* ordered Cs1.5Rb0.5Po (space group P-4m2, #115): r2SCAN+rVV10 ΔE(VB1–VB2) 0.00 eV
* Ba3CeFe2O8 (space group P-3m1): HSE06 calculated energy gap 3.48 eV